When a surface Ge atom (bonded to 3 Ge, and to C of the adsorbate; 0.4 Å below the adsorbate-free surface's top heavy atom) beside reacted InMe3 (split into C2H6In (on Ge) and CH3 (on Ge)) on bare Ge(100), with buckled dimers (p(2×2)) (coverage 0.78 per nm²) is calculated with r2SCAN on r2SCAN+rVV10 geometries (remark: other products may be lower), the Bader charge of Ge (ground state) is 0.40 e and the Bader charge of Ge (with the core hole, counting its charge) is 0.07 e.